DFT results

rubidium hydride (R3m, no. 160) by DFT (PBEsol) (remark: without LO-TO splitting) -> highest optical phonon frequency at Γ 747 cm^-1
RbTlCuAuI4 (C2, no. 5) by HSE06 hybrid DFT -> calculated E_g (direct) 3.762 eV
Sb2S2Te (R-3m, no. 166) by rev-vdW-DF2 (remark: doubtful) -> hole conductivity effective mass (directional harmonic mean) 0.417 m_e
B5N3Sb2 (Imm2, no. 44) by r2SCAN meta-GGA -> ρ 5.084 g/cc, average nearest-neighbor distance ⟨d_NN⟩ 1.719 Å, unit-cell edge length a 2.780 Å, b lattice parameter 21.33 Å, unit cell dimension c 3.740 Å, avg. NN distance at the Sb site (4 neighbors) 2.480 Å
Hf4Mn (I4/m, no. 87) by r2SCAN+rVV10 -> calculated VBM–CBM gap 0.0 eV
LiYS2 (I4_1/amd, no. 141) by DFT (PBEsol) -> E_form -1.9 eV atom⁻¹
TaAl2 (P4/nmm) by r2SCAN+SOC -> N(E) within ~0.2 eV of E_F 0.731 states/eV per atom
SrZnW2O8 (I-4, no. 82) by r2SCAN meta-GGA -> conduction-band effective mass 0.91 m_e
TaNiSi (F-43m), at 20 GPa by WC -> mean atomic volume 14 Å³/atom
Ti3Mo3RhCu (R3, no. 146) by N12 -> mean atomic volume 15 Å³/atom
NiAs-type SnCu by r2SCAN meta-GGA -> N(E) within ~0.2 eV of E_F 0.317 states/eV per atom, mean carrier speed at the Fermi energy 11.88 10⁵ m/s
La2SbTe (P4/mmm) by r2SCAN meta-GGA -> product of resistivity and electron mean free path in the ab plane 23.31 10⁻¹⁶ Ω m², c-axis resistivity–mean free path product 23.45 10⁻¹⁶ Ω m²